At the G0W0@ωB97X-D3(BJ)//ωB97X-D3(BJ) level, gaseous BCl3(thf) (name: trichloro(tetrahydrofuran)boron) (remark: not checked against measurements) shows a binding energy of occupied level 22, counted from the highest, with levels of like energy grouped of 26.4 eV and a binding energy of occupied level 23, counted from the highest, with levels of like energy grouped of 34.2 eV.